Aurivillius-phase SBT (Cmc21, #36); r2SCAN meta-GGA; crystallographic density D_x 8.66 g/cm^3; formation energy ΔE_cp relative to the most competing phases -19 meV per atom; E_coh 6.02 eV per atom [experiment: density 8.801 g/cm³ (from XRD lattice parameters)]
LiMg3InO5 (Cm, #8); r2SCAN+rVV10; crystallographic density D_x 4.67 g/cm^3; formation energy ΔE_cp relative to the most competing phases 19 meV per atom; E_coh 4.99 eV per atom
Bi6IrO12 (R-3, #148); r2SCAN meta-GGA; crystallographic density D_x 9.44 g/cm^3; formation energy ΔE_cp relative to the most competing phases 17 meV per atom; E_coh 4.07 eV per atom
TiGeSi (Fdd2, #43); r2SCAN meta-GGA; crystallographic density D_x 5.53 g/cm^3; formation energy ΔE_cp relative to the most competing phases 97 meV per atom; E_coh 4.83 eV per atom; DOS(E_F) 0.36 per eV per atom
Ag3VSe4 (Pmn21, #31); r2SCAN+rVV10; crystallographic density D_x 5.80 g/cm^3; formation energy ΔE_cp relative to the most competing phases 59 meV per atom; E_coh 3.49 eV per atom
InAlSe2 (I4/mcm); r2SCAN+rVV10; crystallographic density D_x 4.96 g/cm^3; formation energy ΔE_cp relative to the most competing phases -48 meV per atom; E_coh 3.78 eV per atom; DOS(E_F) 0.05 per eV per atom
Ca5Pd2As (I4/mcm, #140); r2SCAN meta-GGA; crystallographic density D_x 3.86 g/cm^3; formation energy ΔE_cp relative to the most competing phases 56 meV per atom; E_coh 3.46 eV per atom; DOS(E_F) 0.35 per eV per atom
NiPt6Zn2 (C2/m); r2SCAN meta-GGA; crystallographic density D_x 17.36 g/cm^3; formation energy ΔE_cp relative to the most competing phases 21 meV per atom; E_coh 4.95 eV per atom; DOS(E_F) 0.53 per eV per atom
1T-CrTe2 (P-3m1); r2SCAN+rVV10; crystallographic density D_x 6.54 g/cm^3; formation energy ΔE_cp relative to the most competing phases 18 meV per atom; E_coh 3.28 eV per atom; DOS(E_F) 0.43 per eV per atom
Ge23WN32 (R-3m, #166); r2SCAN meta-GGA; crystallographic density D_x 6.82 g/cm^3; formation energy ΔE_cp relative to the most competing phases 147 meV per atom; E_coh 4.51 eV per atom
MnCo3Si6 (P-3m1, #164); r2SCAN meta-GGA; crystallographic density D_x 5.71 g/cm^3; formation energy ΔE_cp relative to the most competing phases 43 meV per atom; E_coh 4.91 eV per atom; DOS(E_F) 0.29 per eV per atom
La2Y5Hf6N15 (Cm, #8); r2SCAN meta-GGA; crystallographic density D_x 8.64 g/cm^3; formation energy ΔE_cp relative to the most competing phases 21 meV per atom; E_coh 6.84 eV per atom